Calculated properties

Formula	Symmetry	Case	Method	Remark	Result
HgCu2SiSeS2Te	Cm, No. 8	+2% uniaxial strain parallel to [001]	DFT (PBEsol)	-	ΔE vs. the undeformed cell 1.692 meV atom⁻¹; uniaxial stress (tension positive) 1.269 GPa
TiMnV4Mo2	Pmmn	-2.4% biaxial strain in the (001) plane, other dimensions held	r2SCAN meta-GGA	doubtful	ΔE vs. the undeformed cell 23.80 meV atom⁻¹
triclinic CaGe2O5	-	(010) biaxial strain, ε = +1%	PET-MAD-S 1.6 (machine-learned potential)	-	ΔE vs. the undeformed cell 2.048 meV atom⁻¹; average of the two in-plane principal stresses (tension taken as positive) 2.826 GPa
CdMg2S2Te	Cmc21, No. 36	biaxially strained by +4.5% in the (001) plane, cell otherwise fixed	r2SCAN meta-GGA	-	ΔE vs. the undeformed cell 35.29 meV atom⁻¹; average of the two in-plane principal stresses (tension taken as positive) 4.422 GPa
WTeO6	Cmmm, No. 65	biaxially strained by +1.6% in the (100) plane, cell otherwise fixed	PET-MAD-S 1.6 (machine-learned potential)	-	ΔE vs. the undeformed cell 10.81 meV atom⁻¹; average of the two in-plane principal stresses (tension taken as positive) 7.166 GPa
SnGeBi4Te8	Cm	-1.5% uniaxial strain along [010]	MACE-MPA-0+D3(BJ) (machine-learned potential)	-	ΔE vs. the undeformed cell 0.828 meV atom⁻¹; uniaxial stress (tension positive) -0.544 GPa
BaCaTi2O6	Amm2	-1.5% biaxial strain in the (010) plane	rigid-ion Morse (force field)	doubtful	ΔE vs. the undeformed cell 6.236 meV atom⁻¹; average of the two in-plane principal stresses (tension taken as positive) -5.600 GPa
tetragonal β-bismuth(III) oxide	-	-0.5% uniaxial strain parallel to [110]	DFT (PBEsol)	-	ΔE vs. the undeformed cell 0.188 meV atom⁻¹; uniaxial stress (tension positive) -0.362 GPa
SnKCs2OF5	I4mm, No. 107	-2.4% uniaxial deformation along [110], cell otherwise fixed	r2SCAN meta-GGA	-	ΔE vs. the undeformed cell 3.556 meV atom⁻¹; uniaxial stress (tension positive) -2.088 GPa
Co6Ta7 μ phase	-	biaxially strained by +1% in the (0001) plane, cell otherwise fixed	EAM (force field)	-	ΔE vs. the undeformed cell 3.201 meV atom⁻¹; average of the two in-plane principal stresses (tension taken as positive) 3.441 GPa
8H-zinc sulphide	-	(11-20) biaxial strain, ε = +2.4%	MACE-MPA-0 (machine-learned potential)	-	ΔE vs. the undeformed cell 8.996 meV atom⁻¹; average of the two in-plane principal stresses (tension taken as positive) 2.954 GPa
zinc-blende HgSe	F-43m	+1.5% shear strain between [001] and [110]	Stillinger-Weber (force field)	-	ΔE vs. the undeformed cell 0.450 meV atom⁻¹; shear stress 0.342 GPa
Sb3S3O2	I4/mmm, No. 139	biaxially strained by -4.5% in the (001) plane, cell otherwise fixed	SevenNet-0+D3(BJ) (machine-learned potential)	-	ΔE vs. the undeformed cell 52.24 meV atom⁻¹; average of the two in-plane principal stresses (tension taken as positive) -10.08 GPa
Ni2PdWGe2	P4mm, No. 99	applied [110]–[001] shear of +1.12%	MACE-MPA-0 (machine-learned potential)	-	ΔE vs. the undeformed cell 0.255 meV atom⁻¹; shear stress 0.533 GPa
Ba2LaRuO6	R-3	+1.6% uniaxial strain along [1-100], other dimensions held	SevenNet-l3i5 (machine-learned potential)	-	ΔE vs. the undeformed cell 2.024 meV atom⁻¹; uniaxial stress (tension positive) 2.655 GPa
Rh5Ta3	Cmmm, No. 65	(010) biaxial strain, ε = -1.2%	PET-OMat-S (machine-learned potential)	-	ΔE vs. the undeformed cell 4.739 meV atom⁻¹; average of the two in-plane principal stresses (tension taken as positive) -4.277 GPa
trifluoromethyl iodide (CIF3)	Cmc21, No. 36	(010) biaxial strain, ε = +1.5%	PBEsol+D3	-	ΔE vs. the undeformed cell 0.480 meV atom⁻¹; average of the two in-plane principal stresses (tension taken as positive) 0.234 GPa
zinc telluride (ZnTe)	-	applied [110]–[001] shear of +2.4%	Stillinger-Weber (force field)	-	ΔE vs. the undeformed cell 1.167 meV atom⁻¹; shear stress 0.552 GPa
PuO	R-3m, No. 166	+1.6% uniaxial strain parallel to [1-100]	MACE-MPA-0 (machine-learned potential)	doubtful	ΔE vs. the undeformed cell 1.860 meV atom⁻¹; uniaxial stress (tension positive) 2.476 GPa
CdSnSSe	P2/m, No. 10	(001) biaxial strain, ε = -1.6%	DFT (PBEsol)	-	ΔE vs. the undeformed cell 3.134 meV atom⁻¹; average of the two in-plane principal stresses (tension taken as positive) -1.357 GPa
Au2Sr2PAs	P-6m2, No. 187	-1.2% uniaxial strain parallel to [11-20]	DFT (PBEsol)	-	ΔE vs. the undeformed cell 1.408 meV atom⁻¹; uniaxial stress (tension positive) -1.586 GPa
HTT NiLa2O4	-	biaxially strained by +2% in the (001) plane, cell otherwise fixed	MACE-MPA-0 (machine-learned potential)	-	ΔE vs. the undeformed cell 10.14 meV atom⁻¹; average of the two in-plane principal stresses (tension taken as positive) 5.646 GPa
UO3	P212121	+3.6% shear strain between [100] and [010]	PET-OMat-S (machine-learned potential)	-	ΔE vs. the undeformed cell 5.287 meV atom⁻¹; shear stress 3.361 GPa
TcRb3O4	I-42m, No. 121	+2% uniaxial deformation along [100], cell otherwise fixed	MACE-MPA-0 (machine-learned potential)	-	ΔE vs. the undeformed cell 1.572 meV atom⁻¹; uniaxial stress (tension positive) 1.079 GPa
IrFe4Ti	F-43m, No. 216	-1.2% uniaxial strain parallel to [001]	MACE-MPA-0 (machine-learned potential)	-	ΔE vs. the undeformed cell 1.180 meV atom⁻¹; uniaxial stress (tension positive) -2.465 GPa
WNi3	P63/mmc	+3.6% biaxial strain in the (11-20) plane	MEAM (force field)	-	ΔE vs. the undeformed cell 42.85 meV atom⁻¹; average of the two in-plane principal stresses (tension taken as positive) 16.34 GPa
Sn5STe4	Imm2, No. 44	biaxially strained by +3% in the (100) plane, cell otherwise fixed	r2SCAN meta-GGA	-	ΔE vs. the undeformed cell 12.27 meV atom⁻¹; average of the two in-plane principal stresses (tension taken as positive) 1.903 GPa
φ-In2Ag	I4/mcm, No. 140	-0.75% uniaxial strain parallel to [001]	PET-MAD-S 1.6 (machine-learned potential)	-	ΔE vs. the undeformed cell 0.219 meV atom⁻¹; uniaxial stress (tension positive) -0.425 GPa
Pd7Al	I4/mmm	-0.8% biaxial strain in the (001) plane	MACE-MPA-0 (machine-learned potential)	-	ΔE vs. the undeformed cell 0.721 meV atom⁻¹; average of the two in-plane principal stresses (tension taken as positive) -0.982 GPa
lonsdaleite germanium	-	(11-20) biaxial strain, ε = +1.5%	DFT-LDA	-	ΔE vs. the undeformed cell 4.788 meV atom⁻¹; average of the two in-plane principal stresses (tension taken as positive) 2.370 GPa
BiGaIn6	P4/mmm, No. 123	(100) biaxial strain, ε = +1.5%	r2SCAN meta-GGA	doubtful	ΔE vs. the undeformed cell 1.613 meV atom⁻¹
Ag8Ni	I4/mmm	+3% biaxial strain in the (001) plane, other dimensions held	HSE06 hybrid DFT	-	ΔE vs. the undeformed cell 16.64 meV atom⁻¹; average of the two in-plane principal stresses (tension taken as positive) 4.803 GPa